{"compound": "an isolated pair of neutral K and Zr atoms", "system": "lowest electronic state found, relative to the separate atoms", "method": "scalar-relativistic CCSD(T)", "remark": "not checked against measurements", "pair potential V(r) at r = 2.6 Å [eV]": 0.288, "pair potential V(r) at r = 2.8 Å [eV]": -0.038}